{"formula": "PtNi3", "sg": "C2/m", "xc": "PBE", "electronic density of states near the Fermi level (within about 0.2 eV) [states/eV per atom]": 1.571, "spin polarization near the Fermi level [%]": -72.77, "max. atomic spin moment ms [μ_B]": 0.741}
{"formula": "CaFCl", "sg": "P63/mmc", "case": "Ca-site La, 1 out of 8", "xc": "PBEsol", "remark": "doubtful: it includes the strain energy of another functional's geometry", "substitutional energy [eV]": 1.61}
{"formula": "YAl2N3", "sg": "P-3m1", "case": "neutral Al-on-Y antisite, 24 atoms/cell", "xc": "HSE06@PBE", "computed widest gap in the density of states around EF [eV]": 2.426, "computed energy gap between occupied and unoccupied states [eV]": 2.426}
{"formula": "Li2AgCd (1 0 0) surface", "sg": "F-43m", "case": "film thickness 11.4 Å", "xc": "PBEsol", "remark": "doubtful", "electronic density of states near the Fermi level (within about 0.2 eV) [states/eV per atom]": 0.395}
{"formula": "In3GaTeSe3", "sg": "P3m1", "case": "Te-site S, 1 out of 4", "xc": "HSE06@PBE", "computed widest gap in the density of states around EF [eV]": 0.814, "computed energy gap between occupied and unoccupied states [eV]": 0.814}
{"formula": "LaAgAl3 (1 0 0) surface", "sg": "I4mm", "case": "film thickness 6.6 Å", "xc": "LDA", "work function [eV]": 3.91}
{"formula": "delafossite copper(I) gallium oxide", "case": "neutral missing Ga atom, 28 atoms/cell", "xc": "r2SCAN", "net spin magnetisation per cell [μ_B]": 3, "max. atomic spin moment ms [μ_B]": 0.344}
{"formula": "LaSO", "sg": "Cmce", "case": "N substituting for S, 12.5% N", "xc": "PBEsol", "remark": "doubtful", "net spin magnetisation per cell [μ_B]": 1}
{"formula": "α-potassium acid fluoride (1 0 0) surface", "sg": "I4/mcm", "case": "film thickness 8.4 Å", "xc": "LDA", "E_vac − E_CBM [eV]": 1.70}
{"formula": "Ti2Ag", "sg": "I4/mmm", "case": "Ag-site Pt, 1 out of 9", "xc": "SevenNet-l3i5 (machine-learned potential)", "remark": "doubtful: it relaxed to a cell whose proportions differ from the given one's by over 8%", "substitutional energy [eV]": -1.65}
{"formula": "CuZn3 (0001) surface", "sg": "P63/mmc", "case": "film thickness 6.4 Å", "xc": "PBE", "mean NN distance [Å]": 2.694, "slab thickness between the outermost nuclei [Å]": 4.724, "closest atom–atom distance [Å]": 2.673}
{"formula": "ordered PtGe0.25Si0.75", "sg": "Pm", "case": "Si-site Cu (site 3 of 3), 1 out of 12", "xc": "r2SCAN", "remark": "doubtful: it includes the strain energy of another functional's geometry", "substitutional energy [eV]": 0.17}
{"formula": "Sc2BiO4Br", "sg": "P4/mmm", "case": "(101) surface, 10.8 Å film", "xc": "PBEsol", "mean NN distance [Å]": 2.117, "slab thickness between the outermost nuclei [Å]": 9.941, "closest atom–atom distance [Å]": 1.911}
{"formula": "CrMn2O6", "case": "Cr-site vanadium in a sheet, 1 out of 4", "xc": "PBEsol", "remark": "doubtful: it includes the strain energy of another functional's geometry", "substitutional energy [eV]": -1.81}
{"formula": "3R-niobium(IV) selenide", "case": "sheet, 1L nanosheet", "xc": "PBEsol", "electronic density of states near the Fermi level (within about 0.2 eV) [states/eV per atom]": 0.884}
{"formula": "PtNiGe2 (0 1 0) surface", "sg": "Pmc21", "case": "film thickness 11.9 Å", "xc": "PBEsol", "work function [eV]": 4.79}
{"formula": "ilmenite nickel titanium trioxide (0001) surface", "sg": "R-3", "case": "film thickness 18.4 Å", "xc": "PBEsol+U", "E_vac − E_CBM [eV]": 6.57}
{"formula": "Pd2Ni3", "case": "(100) film, ~7 Å thick ({211} of the parent cubic lattice), outermost Pd replaced by Au", "xc": "PBEsol", "work function [eV]": 5.13}
{"formula": "HfGeTi2O8", "sg": "P3", "case": "O-site N (next to 1 Hf and 1 Ti), N doping level: 12.5%", "xc": "HSE06", "remark": "doubtful: the run may have ended in a false, metastable or unconverged electronic or spin state", "computed widest gap in the density of states around EF [eV]": 2.767, "computed energy gap between occupied and unoccupied states [eV]": 0.584}
{"formula": "TiNbO4", "case": "(100) film, t_film ≈ 10 Å, surface ∥ parent {110}_tet, S replacing the outermost O", "xc": "PBEsol", "total magnetic moment per atom [μB per atom]": 0.06}
{"formula": "ordered Cs1.5Rb0.5Se3", "sg": "Cm", "xc": "PBEsol", "hole effective mass (harmonic mean over directions) [mₑ]": 1.485, "formation energy referenced to the Cmc21 phases of Rb2Se3 and Cs2Se3 [meV per atom]": 5.255}
{"formula": "Si3C", "case": "(11-20) film, thickness ≈ 8 Å, Sn substituted for the outermost Si", "xc": "PBEsol", "electronic density of states near the Fermi level (within about 0.2 eV) [states/eV per atom]": 0.269}
{"formula": "Ge3N4", "sg": "I-43d", "case": "C substituting for N, 1 in 16", "xc": "HSE06@PBE", "computed widest gap in the density of states around EF [eV]": 2.171, "computed energy gap between occupied and unoccupied states [eV]": 2.171, "net spin magnetisation per cell [μ_B]": 1, "max. atomic spin moment ms [μ_B]": 0.237}
{"formula": "OsO2 (osmium(IV) oxide)", "sg": "P42/mnm", "case": "(1 0 0) facet, film thickness 4.5 Å", "xc": "PBEsol", "work function [eV]": 5.33}
{"formula": "TiAl (titanium monoaluminide)", "sg": "Pmmm", "case": "(1 1 0) facet, film thickness 7.1 Å", "xc": "PBEsol", "surface energy γ [J m-2]": 1.58}
{"formula": "KAlTi2O6", "sg": "Amm2", "xc": "HSE06", "computed minimum direct band gap [eV]": 4.801}
{"formula": "TiTaNbC3", "sg": "P3m1", "xc": "PET-MAD-S 1.6 (machine-learned potential)", "elastic stiffness coefficient c44 [GPa]": 199.9}
{"formula": "InGaAlSb3 (1 0 0) surface", "sg": "Imm2", "case": "film thickness 8.9 Å", "xc": "PBEsol", "ionization energy [eV]": 4.63}
{"formula": "ordered In0.5Ga0.5S", "sg": "Pmn21", "case": "S-site Cl (next to 2 Ga and 1 In), 1 out of 16", "xc": "PBEsol", "substitutional energy [eV]": 0.41}
{"formula": "LiCuHBr", "sg": "R3m", "case": "(11-20) surface, 7.5 Å film", "xc": "PET-OMat-S (machine-learned potential)", "surface energy γ [J m-2]": 0.09}
{"formula": "TaWGe2Si2 (1 0 0) surface", "sg": "C2/m", "case": "film thickness 8.2 Å", "xc": "PBE", "work function [eV]": 4.32}
{"formula": "TaWSi4 (1 0 0) surface", "sg": "C2/m", "case": "film thickness 8.0 Å", "xc": "r2SCAN", "remark": "doubtful: it includes the strain energy of another functional's geometry", "surface energy γ [J m-2]": 2.24}